Calculated properties

We ran ωB97M-V/SMD//B3LYP-D4 on the intermediate in the aqueous cleavage of the Si-Cl bond of Si(SiH3)3-Cl (a cluster model of silicon after a halogen's etch) by HF2⁻ (1 further explicit water, etchant at 1 mol/L, associative path; at this point: adduct) and found that its WBI of the Si–Cl bond to the leaving group is 0.25, its intrinsic atomic orbital (IAO) charge on the Si center is 0.47 e, its IAO atomic charge on the departing Cl atom is -0.71 e and its WBI of the newly formed Si–F bond is 0.46.
We ran ωB97M-V/SMD//B3LYP-D4 on the first transition state in the aqueous cleavage of the Si-Cl bond of Si(SiH3)3-Cl (a cluster model of silicon after a halogen's etch) by HF (2 further explicit waters, etchant at 1 mol/L, associative path; at this point: Si-F forms and H transfer) and found that its WBI of the Si–Cl bond to the leaving group is 0.61, its intrinsic atomic orbital (IAO) charge on the Si center is 0.28 e, its IAO atomic charge on the departing Cl atom is -0.50 e and its Wiberg bond order of the Si–F bond being formed is 0.16.